Simulation summary

Formula, Space group, Case, Method, Remark, Result
KB3S5, P1, -, HSE06, -, a-axis length 5.473 Å; b-axis length 6.059 Å; density 1.999 g cm⁻³; mean NN distance 1.979 Å; shortest B–neighbor distance in the first coordination shell 1.764 Å; distance from B to its farthest first-shell neighbor 1.947 Å
Be3ZnAt8, C2, -, rVV10, -, atomic volume 37.7 Å^3/atom
Rh2Pd3, I4/mmm, -, PET-OMat-S (machine-learned potential), -, atomic volume 14.8 Å^3/atom
GaAl5P6, P-4m2, under 3 GPa pressure, GFN1-xTB (tight binding), -, atomic volume 20.8 Å^3/atom
TiNiPd2, P4/mmm, -, PET-OMat-S (machine-learned potential), -, C44 109.1 GPa; Poisson's ratio (Voigt–Reuss–Hill average) 0.289; vL (polycrystal) 5.626 km s⁻¹; transverse sound velocity vt of the polycrystalline aggregate 3.066 km s⁻¹; θD from the mean sound velocity 422.4 K
In2Al2AsSb3, P-4m2, -, r2SCAN, -, a-axis length 4.412 Å; c-axis lattice parameter 12.48 Å; density 4.949 g cm⁻³; mean NN distance 2.675 Å
Mo2IrNi, Pmm2, -, OFR2, -, atomic volume 13.8 Å^3/atom
MgGaPO, Pca21, -, r2SCAN, without LO-TO splitting, ω_max(Γ) 467 cm^-1
YNi2SiP, Fmm2, -, PBEsol+DMFT, -, largest paramagnetic-state d-shell local moment at long times 0.037 μB; largest equal-time local magnetic moment of any d shell 0.972 μB; quasiparticle mass enhancement factor m*/mb 1.155
InAl3N3Sb, Pm, -, rMS-RPBEl, -, atomic volume 16.7 Å^3/atom
Rb4H2O2BrCl, Pm, -, r2SCAN, -, density 3.220 g cm⁻³; mean NN distance 2.129 Å; a-axis length 6.813 Å; b-axis length 4.460 Å; c-axis lattice parameter 8.771 Å; angle β between the conventional lattice vectors a and c 108.1 °
LaCo2B2, I4/mmm, (001)-plane biaxial strain: -3%, HSE06, -, "average DOS within approximately ±0.2 eV of the Fermi level 0.318 states/eV per atom; elastic strain energy 26.85 meV atom⁻¹; average in-plane normal stress (+ tensile, − compressive) -11.28 GPa"